DFT results

HISS gives interstitial O near the interface of orthorhombic Hf0.5Zr0.5O2(100) on amorphous SiO2 (1.2 Å into the amorphous SiO2 from interface 1, bonded to 1 O + 1 Si at charge +2, bonded to 1 Hf + 1 Si at charge -2) (remark: one site in one model; a metastable level in HSE06; the same calculation in HSE06 missed its lab check) an ε(0/-1) above the valence band of orthorhombic-phase Hf0.5Zr0.5O2 of 3.27 eV.
HSE06 gives an O vacancy near the interface of orthorhombic Hf0.5Zr0.5O2(100) on amorphous Al2O3 (0.7 Å into the amorphous Al2O3 from interface 1, at a site bonded to 2 Al + 1 Hf) (remark: one site in one model; a lower structure may be missing; this method missed its lab check) an ε(+2/+1) above the valence band of orthorhombic-phase Hf0.5Zr0.5O2 of 4.42 eV, a (+2/+1) transition level below the conduction band minimum of orthorhombic Hf0.5Zr0.5O2 of 1.15 eV, a thermodynamic charge-state transition energy (+2/+1) measured from the valence band top of amorphous Al2O3 of 4.06 eV and an E_C − E_t (+2/+1, a-Al2O3) of 1.38 eV.